Computed values

r2SCAN on r2SCAN+rVV10 geometries gives a C atom (bonded to 3 H and N; one of 8 alike) of intact adsorbed Hf(NMe2)4 on ZrO2(-111) (monoclinic, hydroxylated, bridging OH at 4.5 nm⁻²) (at a coverage of 0.75/nm²) (remark: a bond of the surface opens) a ground-state q_Bader(C) of 0.34 e, a final-state partial charge on C from Bader analysis, including the charge of the core hole of -0.77 e, a Bader electrons gained by the adsorbate upon core-hole creation (overestimates the charge transfer) of 0.15 and a difference between the highest and lowest initial-state C 1s shifts of like atoms of 0.59 eV.

DD-RSH-CAM gives a W substitutional on Zn (WZn) in ordered inverse spinel Zn2SnO4 (P4122, #91) (at the 4a Wyckoff position with 6 O nearest neighbours, average distance 2.13 Å) (remark: a lower state may be missing) an emission linewidth at 300 K for electron capture by the +4 charge state of 0.72 eV.

HSE06 predicts that a Nb substitutional on Hf adjacent to a Lu substitutional on Hf (NbHf–LuHf) in baddeleyite-type HfO2 (charge state +1, total spin 1/2, approximate point group C1) has a total net spin on hafnium atoms of -0.03 electrons, a total net spin on lutetium atoms of 0.00 electrons, a total net spin on niobium atoms of 0.00 electrons and a total net spin on oxygen atoms of 1.04 electrons.

DD-PBE0 on HSE06 geometries predicts that Y on Al's site next to Zr on Al's site in wurtzite AlN (P63mc) (charge -1, spin 1, about Cs symmetry, nucleus: Al with 4 N at 1.83 to 1.90 Å, 3.2 Å from the atom with the most spin, mean of 2 alike) (remark: sensitive to the k-mesh; the sign means little, as η is near 1) has a ²⁷Al nuclear quadrupole coupling constant (NQCC) of -3.14 MHz.

PBE0-D3(BJ)//ωB97X-D3(BJ) predicts that gaseous SMe (name: methanethiyl radical) (remark: not checked against measurements) has an adiabatic ionization energy (AIE) including structural rearrangement of the cation of 8.01 eV.

PBE0-D3(BJ)/SMD//B3LYP-D4 predicts that the aqueous cleavage of the Si-O bond of Si(OSi(OH)3)2F-OSi(OH)3 (a cluster model of SiO2) by water (helped by H3PO4) (associative pathway, 3 additional explicit waters, etchant concentration 1 mol/L) (remark: this method missed its lab check) has a free energy of the product complex with respect to the isolated reactants at 25 °C of 30.2 kJ/mol.

ωB97M-V/SMD//B3LYP-D4 predicts that the first transition state in the aqueous oxidation of the Ge-H bond of GeH(GeH3)(OH)-H (a cluster model of germanium) by H2O2 (3 further explicit waters, etchant at 1 mol/L, multistep oxidation; at this point: Ge-O forms and 2 H transfers) has a Ge-H Wiberg bond order (bond to the leaving group) of 0.92, a charge of the central Ge in Knizia's intrinsic atomic orbital scheme of 0.67 e, a charge of the departing H atom in the intrinsic atomic orbital basis of -0.13 e and a Wiberg bond index of the forming Ge–O bond of 0.33.

r2SCAN with semicore states predicts that an O atom (bonded to 4 In at 2.15 to 2.29 Å) in amorphous In-Ga-Zn-O (In:Ga:Zn = 10:1:1) (pristine, quenched model 5) (remark: such values missed their lab check; a learned potential made the glass) has a ¹⁷O QCC (C_Q) of -2.61 MHz.

HSE06 predicts that Ga replacing Si near the interface of SiO2 on the polar Al0.25Ga0.75N surfaces (interface 2 between Al0.25Ga0.75N (N face, (000-1)) and amorphous SiO2, 5.8 Å into the SiO2, 4 O nearest neighbours) (remark: one site in one model; shallow levels aren't counted; includes a wider rearrangement of the stack) has a q(E_F = E_VBM), Al0.25Ga0.75N of 2 e and a favored charge state under n-type-limit conditions, E_F = E_C of Al0.25Ga0.75N of -1 e.

r2SCAN on a learned potential's geometries predicts that a single N atom inserted into amorphous TiN (avg. across cells) (remark: a learned potential made the glass; too high, as those sites weren't relaxed in DFT) has a median site energy of the other sites relative to the most stable site of 3.81 eV.

ωB97M-V/SMD//B3LYP-D4 predicts that the first transition state in the aqueous cleavage of the Si-Si bond of SiF3-Si(SiH3)2GeH3 (a cluster model of SiGe) by HF (3 further explicit waters, etchant at 1 mol/L, associative path; at this point: Si-F forms and H transfer) has a WBI(Si–Si_leaving) of 0.92, a charge of the central Si in Knizia's intrinsic atomic orbital scheme of 1.69 e, a charge of the departing Si atom in the intrinsic atomic orbital basis of -0.21 e and a Wiberg bond index of the forming Si–F bond of 0.13.

LDA on r2SCAN+rVV10 geometries predicts that an isolated slab with 6 metal-atom layers built from bulk ferroelectric Pca21 ZrO2 in the (001) orientation (polar c axis, 1 × 2 in-plane cell, 2 OH⁻/H⁺ pairs (OH⁻ added to the positive face, H⁺ to the negative face), 1 substitutional La_Zr and 1 interstitial H per 53 Å² cell, dopants at the positive face in its outermost cation layer) (remark: not checked against measurements; sensitive to the arrangement of H) has a change in vacuum-level offset upon doping (positive-polarization face minus negative-polarization face) of -0.33 eV.

r2SCAN + defect scattering theory gives an added Si atom in orthorhombic NiSi (Pnma, #62) (having replaced one Ni by kick-out, that Ni pushed off its site) (remark: not checked against measurements; less reliable, as a host atom has left its site) an average residual resistivity per at.% over crystal directions, dilute limit of 28.6 μΩ cm per at.%, a dρ_0,a/dc (c → 0) of 20.8 μΩ cm per at.%, a b-axis residual resistivity per atomic percent in the dilute limit of 27.4 μΩ cm per at.% and a Δρ_0,c per at.% in the dilute limit of 37.7 μΩ cm per at.%.

r2SCAN predicts that Ir(111)/Ru(0001) (coherent interface, interfacial solute: Mo) (in place of iridium at 3.3 Å from the interface, solute coverage of one atom per 0.77 nm², 1 surface cells matched to 1, twisted by 0°, ruthenium under 0.5% and 0.5% strain) (remark: not checked against measurements; an idealized interface, with no sites tried inside the Ru) has a segregation energy ΔE_seg from a bulk Ir substitutional site (negative if bound) of 0.18 eV.

DD-PBE0 on HSE06 geometries gives an In vacancy defect adjacent to an O substitutional on P (VIn–OP) in ZB InP (charge -1, spin 1/2, about Cs symmetry, nucleus: P with 3 In at 2.55 Å, with the most spin) (remark: the isotropic part lacks core polarization) an isotropic ³¹P hyperfine coupling constant of 227 MHz and a ³¹P anisotropic hyperfine coupling constant b (A∥ = a + 2b) of 220 MHz.

ωB97M-V//ωB97X-D3(BJ) gives the gas-phase dissociation CoCp(CO)(thf)⁺ → CoCp(thf) + CO⁺ (thf: tetrahydrofuran) (remark: not checked against measurements; the double hybrid and the other functionals disagree) a ΔE of dissociation at 0 K of 9.64 eV.

r2SCAN predicts that a Si dangling bond (backed by two Si and one O) with P in place of the Si near the interface of SiO2 on Si0.75Ge0.25(001) strained to Si (within Si0.75Ge0.25, 0.8 Å from interface no. 2) (remark: one site in one model; shallow levels aren't counted) has a stable charge state for E_F from E_V to E_C in Si0.75Ge0.25 of 0.00 e.

rev-vdW-DF2 predicts that adsorbed CH3 on a ruthenium (10-15) surface already covered with 1.8 ethylbenzene molecules per square nanometer (1.69 nm² cell, PhEt: ethylbenzene) has a minimum bond length from adsorbed-species carbon to surface ruthenium of 2.27 Å and a length of the longest C-H bond within the adsorbed species of 1.13 Å.

PBEsol predicts that the band of the antisymmetric C-H stretch of CH3 bonded to Si (2 modes per cell) at the reacting site before the step Cl* + SiMe3* → SiMe3Cl (earlier: SiMe3Cl dissociates at its bond to Cl) on bare Mo(110) (1.1 nm² cell) (remark: not checked against measurements) has an absolute IR intensity A per cell (E-field perpendicular to the surface) of 2.2 km/mol.

LDA on r2SCAN+rVV10 geometries predicts that the W/o-ZrO2/W stack in short circuit ((001)-oriented Pca2_1 film, (110)-oriented metal) (8 cation planes thick, bcc W strained to fit the film, abrupt single-domain model, polarization counted from cubic fluorite, with 1/2 O removed for each outermost cation at its top interface) (remark: not checked against measurements) has an up-minus-down polarization difference in n-type SBH, averaged over both electrodes of -0.18 eV and an energy asymmetry between the polar states, E(P_up) − E(P_down) of 0.18 J/m2.

rev-vdW-DF2 predicts that the band of the bend of OH bonded to Si (mixed with the Si-O stretch of OH bonded to Si; the lower in wavenumber of 2 such; 3 modes per cell) at the reacting site after the step O-H* + HfCl4 → O-HfCl3* + HCl on amorphous SiO2 with 4.1 OH/nm² (computational cell 1.5 nm² in area) (remark: not checked against measurements; one small patch, and a learned potential made the glass; the product may have lower forms) has an absolute IR intensity A per cell (E-field perpendicular to the surface) of 30 km/mol.

rev-vdW-DF2 predicts that the reaction Al(acac)I* → Al(acac)* + I* on Al-terminated Ni2Al3(10-11) (acac: acetylacetonate) (remark: this method puts whole depositions too far uphill) has a reaction energy at infinite separation of the adsorbed species of 0.03 eV.

HSE06 predicts that Tc replacing Ga in zinc-blende GaAs (F-43m) (net magnetization 1 μB (q = +1), 0 μB (q = 0)) has a (+1/0) level relative to the valence band maximum of 0.13 eV and a (+1/0) level's depth below the conduction band minimum of 1.22 eV.

rev-vdW-DF2 gives an ordered monolayer of the thiol C12H26S (R-SH → RS* + H*, R = dodecyl, H* on a surface anion) on bare RuO2(110) (3.4 molecules per nm², 2 per cell) (remark: this kind of calculation missed its lab check; r2SCAN+rVV10's magnetism here may be an artefact; without spin, though the layer may be magnetic) a z_max(molecules) − z_max(uncoated surface), excluding H atoms of 10.5 Å.

B3LYP-D4/C-PCM predicts that the second transition state (TS2) in the mechanism by which H3PO4 cleaves the Si–O bond of Si(OSiH3)F2-OSiH3 (a cluster representing SiO2) in water (no further explicit waters, etchant at 1 mol/L, associative path; at this point: Si-O breaks and H transfer) has a length of the Si–O bond to the leaving group of 1.834 Å and an imaginary-mode frequency ν_i (magnitude) of 631 cm⁻¹.

HSE06 on r2SCAN geometries gives an In atom (bonded to 5 O; to 6 O without the defect; 2.29 Å from the defect) at an O vacancy (charge +2; the missing O was bonded to 1 In and 2 Zn; nearest metals Zn at 2.0 Å, Zn at 2.1 Å, In at 2.3 Å, Zn at 3.2 Å and In at 3.6 Å) in amorphous ternary oxide containing indium and zinc in a mole ratio of 5 to 1 (remark: such values missed their lab check, which had only other elements; a learned potential made the glass) a quadrupole coupling constant C_Q of ¹¹⁵In of 356 MHz.

HSE06-D3(BJ) on r2SCAN+rVV10 geometries predicts that one NH3 molecule on a suspended h-BN monolayer with an H-passivated 13-atom hole (three rings sharing one B), one H on each of its 9 rim atoms (remark: r2SCAN+rVV10 missed its lab check on the few such cases measured; partly strain, at r2SCAN+rVV10's lattice constant; only a gas that has settled in a well meets a barrier) has a permeation TS energy (gas-phase reference) of -0.252 eV.

RPBE predicts that substitutional Ni (Fe site) at the 1/2⟨111⟩ dislocation of screw character in cubic Fe (Im-3m, #229) (b = 1/2⟨111⟩, line direction ⟨111⟩, defect spacing of 7.4 Å along the line) (remark: functionals differ widely in iron) has a Hirshfeld μ(Ni), core site of 0.84 μB.

LAK on r2SCAN geometries predicts that wz-CdSe (P6_3mc) with Al substituting on 6.25% of the Cd sites, 1.1×10²¹ cm⁻³ (periodic impurity array (q = 0), undoped r2SCAN+rVV10 latt. params., w/o SOC) (remark: not checked against measurements) has a Fermi-surface band velocity as a fraction of the undoped band's, corrected for folding by the dopant superlattice of 1, an unfolded spectral weight at the Fermi level of 92 %, a relative Al weight in the band's Fermi-surface states of 4.3 % and a projected weight of the undoped band on the atom to be replaced, at the Fermi surface of 2.9 %.

HISS gives an N dangling bond (backed by two Si) near the interface of Si3N4 on GaN(1-100) (3.1 Å into the amorphous Si3N4 from interface 1, total charge 0, reaction: N• + H2 → N-H + H) (remark: one path at one site in one model; not checked against measurements) an E_IS relative to neutral DB + H2(g) of 0.77 eV, a transition-state energy relative to the isolated neutral dangling bond and gas-phase H2 of 1.06 eV, a FS energy referenced to the separated reactants, neutral dangling bond and gas-phase H2 of 0.17 eV and a total-energy change from separated reactants to separated products of -0.04 eV.

PBEsol ΔSCF on r2SCAN+rVV10 geometries gives a C atom (in C11H19O2Ti; bonded to 3 C and Ti; one of 5 alike) of the adsorbed product of the step O-Ti(C5Me5)(OMe)2* + H2O → O-Ti(C5Me5)(OH)(OMe)* + MeOH (earlier: Ti(C5Me5)(OMe)3 binds at O-H and loses OMe as MeOH) on hydroxylated (001) face of anatase-phase TiO2 bearing 4.7 terminal OH groups per square nanometer (at a coverage of 0.78/nm²) (remark: not checked against measurements; the real surface's full reconstruction is left out; the product may have lower forms) a core-level C 1s binding-energy shift (relative to C bonded to 3 C and Ti in gaseous Ti(C5Me5)(OMe)3) of 0.71 eV.

r2SCAN gives an O atom (bonded to 3 In; to 4 In without the defect; 2.94 Å from the defect) at an O vacancy holding one H (charge +1; as H on metal; the missing O was bonded to 4 In; nearest metals In at 2.2 Å, In at 2.3 Å, In at 2.3 Å, In at 2.4 Å and In at 3.6 Å) in amorphous ternary oxide containing indium and gallium in a mole ratio of 3 to 1 (remark: not checked against measurements; a learned potential made the glass; without the cell's charged background, about 0.2 eV higher per unit of positive charge; with the core hole its sign may differ) an initial-state O 1s core-level binding energy shift relative to the O average in the defect-free film of -0.34 eV and an initial-state oxygen 1s core-electron binding energy minus that of the same atom without the defect of -0.35 eV.